Simulation summary

Task: estimate the r2SCAN+rVV10//rev-vdW-DF2 result for SiH3SiH2 adsorbed on Ru(0001) (remark: the same calculation in rev-vdW-DF2 missed its lab check; an adsorbate has partly split; some starts fell apart, so it may be short-lived).
Answer: formation energy (against SiH4(g) and H2(g)) -5.20 eV